First-principles data

| crystal | space group | method | formation enthalpy [eV atom⁻¹] |
|---|---|---|---|
| Hf₂NbAl | Cmcm | OFR2 | -0.2 |
| MnPt₆Cu | Fm-3m | r²SCAN | -0.3 |
| Ca3Ga2N4 | C2/c | r²SCAN | -0.9 |
| Ti₃SiN₂ | P6₃/mmc | r²SCAN | -1.5 |